Computed values

Within r²SCAN, YZrAs (#129) is found to have a magnetisation of 0.098 T and a spin polarisation at Fermi level of -22 %.
AcAg2Ge2 (#139) was studied in r²SCAN, where its states at the Fermi level per eV per atom of its element (Ac 6d) equals 0.38, its states at the Fermi level per eV per atom of its element (Ac 5f) equals 0.080, its states at the Fermi level per eV per atom of its element (Ag 4d) equals 0.054, its states at the Fermi level per eV per atom of its element (Ge 4s) equals 0.022 and its states at the Fermi level per eV per atom of its element (Ge 4p) equals 0.28.
YTeO3(NO3) (#64) was studied in r2SCAN+rVV10, where its nearest neighbours (N–O) equals 1.21 Å, its nearest neighbours (Te–O) equals 1.90 Å and its nearest neighbours (Y–O) equals 2.27 Å.
Within r²SCAN, Y2Ru3Pd (R-3m) is found to have an electrons per atom (filled shells, Y 4d) of 2.0, a band centre from the Fermi level (filled shells, Y 4d) of -2.48 eV, an electrons per atom (filled shells, Ru 4d) of 7.3, a band centre from the Fermi level (filled shells, Ru 4d) of -2.56 eV, an electrons per atom (filled shells, Pd 4d) of 9.2 and a band centre from the Fermi level (filled shells, Pd 4d) of -3.73 eV.